Simulation summary

[PBEsol+DMFT] cubic Laves phase Co2Zr, uniaxial strain ∥ [001]: -1.6%: computed VBM–CBM gap = 0.00 eV
[hybrid DFT (HSE06)] Ca2Sr2BaO5 (space group #12): computed VBM–CBM gap = 4.49 eV
[DFT (r2SCAN)] GaZr2Mg (space group #123): computed VBM–CBM gap = 0.00 eV
[DFT (LDA)] magnesium indium oxide (space group #11): computed VBM–CBM gap = 1.37 eV